First-principles data

HSE run on interstitial B near the interface of HfO2/SiO2 on Si(001) (model 2), 0.0 Å into the amorphous SiO2 from interface 3, the second interface of SiO2 with HfO2, bonded to 2 O at charge +3, bonded to 2 Hf + 1 O at charge -1 (remark: one site in one model; one charge is only metastable; includes a wider rearrangement of the stack; the defect moves or rebonds away from this site; not converged with the cell's size; its depth differs with its charge; this method missed its lab check) finished: thermodynamic transition level ε(+2/+1) relative to the Si valence band maximum = -1.71 eV, thermodynamic transition level (+2/+1), energy below the conduction band minimum of Si = 2.84 eV, thermodynamic charge-state transition energy (+2/+1) measured from the valence band top of amorphous HfO2 = 1.03 eV, E_c − E(+2/+1), amorphous HfO2 = 4.52 eV, thermodynamic charge-state transition energy (+2/+1) measured from the valence band top of amorphous SiO2 = 1.87 eV, E_c − E(+2/+1), amorphous SiO2 = 5.60 eV